First-principles data

Formula; Space group; System; Theory; Remark; Result
hydroxylated α-Al2O3(0001), with 15.3 bridging OH per nm²; -; reaction O-H* + ZrI4 → O-ZrI3* + HI (first ligand exchange), 1.37 nm² cell; r2SCAN+rVV10; charges from the smooth valence density; "AIM charge of the reacting O atom in the transition structure -1.39 e; AIM charge of the reacting H atom in the transition structure 0.22 e; AIM charge of the reacting Zr atom in the transition structure 2.33 e; AIM charge of the reacting I atom in the transition structure -0.27 e"
C; Fd-3m; Ge on C's site next to Mg on C's site, in its lowest form at each charge; DD-r2SCAN; -; "defect relaxation volume for q = 0 17.3 Å³; rate of change of formation energy with (001) in-plane biaxial tensile strain at charge 0 -904 meV/%; strain derivative of the defect formation energy for uniaxial stress along [110] (tensile strain positive), charge state 0, minimum over defect orientations -622 meV/%; dE_f/dε for uniaxial stress ∥ [110] (ε > 0 in tension, q = 0, max. over orientations) -272 meV/%"
rhombohedral lithium niobate; R3c; LiNbO3 prototype, isotropic in-plane tensile strain in (11-20), out-of-plane dimension relaxed; RPBE; "the structure may change to another form before the highest stress; past the first instability in r2SCAN"; "average in-plane true stress at 10.4% biaxial strain 8.36 GPa; average in-plane true stress at 10.7% biaxial strain 8.50 GPa; average in-plane true stress at 11.4% biaxial strain 8.51 GPa; average in-plane true stress at 12% biaxial strain 8.38 GPa; average in-plane true stress at 14% biaxial strain 2.81 GPa"
orthorhombic zirconium disilicide; Cmcm; Rh diffusing by the vacancy mechanism, on Si's site, paired with a Si vacancy, axes c < a < b; RPBE on r2SCAN geometries; the same calculation in r2SCAN missed its lab check; activation energy of diffusion at a fixed vacancy concentration 1.55 eV
monoclinic ZrO2; P21/c; Ge on Zr's site next to N on O's site, charge 0, spin 1/2, on the O site with 3 Zr at a mean 2.09 Å, about C1 symmetry, nucleus: O with 1 Ge at 2.00 Å and 3 Zr at 2.18 to 2.34 Å, 2.9 Å from the atom with the most spin; DFT-HSE06; this charge is never the stable one; "¹⁷O A-tensor eigenvalue of smallest magnitude -0.28 MHz; intermediate-magnitude principal value of the ¹⁷O hyperfine tensor -0.78 MHz; oxygen-17 hyperfine interaction tensor eigenvalue farthest from zero -8.74 MHz; core spin-polarisation contribution to A_iso(¹⁷O) 1.82 MHz"
a-In–Ga–Zn–O with cation ratio In:Ga:Zn = 1:2:1; -; O atom (bonded to 1 In, 1 Ga and 1 Zn at 1.90 to 2.10 Å), quenched structure 5, no defects; HSE06 on r2SCAN geometries; "such values missed their lab check; a learned potential made the glass"; ¹⁷O quadrupolar coupling constant C_Q 4.73 MHz
AlCl3/RhAl(110) adsorption system (Al/Rh-terminated, 3.0 PF3/nm² preadsorbed); -; 1.01 nm² surface supercell; optB88-vdW//rev-vdW-DF2; "the same calculation in rev-vdW-DF2 missed its lab check on clean surfaces; it may split as it lands"; ΔΔE_ads vs. clean surface (positive = weaker binding) 0.00 eV
clean TiN(100) slab; -; "surface Ti atom (bonded to 5 N, and to S of the adsorbate; level with the adsorbate-free surface's top heavy atom; one of 2 alike) beside the adsorbed product of the step H2S → SH* + H* (H2S dissociates at a bond to H), surface coverage 0.86 nm⁻²"; r2SCAN ΔSCF on r2SCAN+rVV10 geometries; "its lab check passed, but had no case like this; the product may have lower forms"; "Ti 2p3/2 core-level shift with respect to the substrate line 0.31 eV; initial-state contribution to the Ti 2p3/2 core-level shift relative to the substrate peak 0.43 eV; final-state contribution to the Ti 2p3/2 core-level shift relative to the substrate peak -0.12 eV"
Be-Ge co-doped h-BN-like GaN (16.7% Be, 16.7% Ge of cation sites), constrained to be planar; -; zero external stress, random alloy modelled by one Ga32Be8Ge8N48 SQS; HSE06 on r2SCAN+rVV10 geometries; not checked against measurements; "ΔE_VBM with respect to the wurtzite phase (aligned at anion sites) 0.64 eV; conduction band minimum relative to that of the wurtzite phase, anion-aligned -0.19 eV"
the reaction AlI2* + CuCl* → AlClI2* + Cu* on Al/Cu-terminated θ-CuAl2(101); -; -; rev-vdW-DF2; this method puts whole depositions too far uphill; ΔEr (each adsorbed species calculated separately) -0.27 eV
clean Ta(110) surface; -; "surface Ta atom (bonded to 10 Ta, and to Mo and Cl of the adsorbate; level with the adsorbate-free surface's top heavy atom) beside reacted MoCl5 (split into Mo (on Ta) and 5 × Cl (on Ta)), surface coverage 0.81 nm⁻²"; r2SCAN ΔSCF on r2SCAN+rVV10 geometries; "its lab check passed, but had no case like this; other products may be lower"; "Ta 4f7/2 core-level binding energy relative to EF (calibrated against one experimental peak) 21.91 eV; Ta 4f7/2 core-level shift with respect to the substrate line 0.35 eV; initial-state contribution to the Ta 4f7/2 core-level shift relative to the substrate peak 0.27 eV; final-state contribution to the Ta 4f7/2 core-level shift relative to the substrate peak 0.08 eV"
amorphous In-Ga oxide (In:Ga = 3:1); -; "In atom (neighbours O at 2.16, 2.18, 2.21, 2.29, 2.39 and 2.60 Å; H at 1.84 Å; nearest metal In at 3.28 Å; 1.84 Å from the defect) at interstitial H (charge -1; as H on metal; nearest metals In at 1.8 Å, In at 2.1 Å, In at 2.3 Å, In at 2.8 Å and In at 3.5 Å)"; HSE06 ΔSCF on r2SCAN geometries; "not checked against measurements; a learned potential made the glass; usually not the lowest form at this charge; without the cell's charged background, about 0.2 eV higher per unit of positive charge"; XPS chemical shift ΔEb of the In 3d level relative to its mean in the defect-free film -0.03 eV
initially clean NbN(100) after O-for-N substitution at 7.7 nm⁻²; -; removal of one surface atom as NbO2(g), surface unit cell of 0.78 nm²; rev-vdW-DF2//r2SCAN+rVV10; "not checked against measurements; a rebuilt layer, which a real surface needn't reach; an upper bound"; lowest removal energy found among the sites, with any ligands supplied by the surface 7.06 eV
tetragonal Os2Al3; I4/mmm; freestanding [110]-oriented nanowire, 0.77 nm in diameter,, 15 atoms/cell, cell formula Al9Os6; PBEsol on rescaled r2SCAN geometries; this method missed its lab check on elements' work functions; workfunction ϕ 4.44 eV
monoclinic HfO2; P21/c; In on Hf's site next to Sc on Hf's site, charge -1, spin 1/2, about C1 symmetry, nucleus: O with 2 Hf at 2.02 to 2.09 Å and 1 In at 2.10 Å, 2.67 Å from the atom with the most spin; DFT-HSE06; a lower, rearranged state exists; "isotropic ¹⁷O hyperfine constant A_iso -6.66 MHz; uniaxial hyperfine constant b of the oxygen-17 nucleus (A∥ = a + 2b) -5.18 MHz; e²qQ/h for ¹⁷O -2.32 MHz; asymmetry of the EFG tensor 0.71; spin density integrated over the atom's Voronoi cell 0.028 electrons; PAW-sphere s spin population of the atom 0.001 electrons"
aqueous reaction Si(OH)3-NHSiH3 + F⁻ (Si–N cleavage, SiN_x cluster model); -; plus 6 explicit H2O, etchant conc. 1 M, proceeding associatively; r2SCAN-D4/SMD//B3LYP-D4; "this method missed its lab check; in ωB97M-V/SMD it lies below a neighboring minimum, so is no barrier from that side"; "relative Gibbs energy of the third transition state (hydrogen transfer, 25 °C, separated reactants = 0) 26.1 kJ/mol; Gibbs free energy of the fourth transition state (Si-N bond cleavage) relative to the separated reactants at 25 °C 19.5 kJ/mol"